First-principles data

According to PBEsol on rescaled r²SCAN geometries, a single B atom inserted into amorphous WSi2 (in one cell, at the highest saddle of the easiest endless path, with nearby atoms Si 2.07, Si 2.10, Si 2.11, Si 2.16, W 2.18 Å away, without zero-point energy) (remark: not checked against measurements; for H in metallic glasses such barriers are mostly above the measured ones; a learned potential made the glass) has a permeation activation energy per atom, from α-rhombohedral B of 1.53 eV.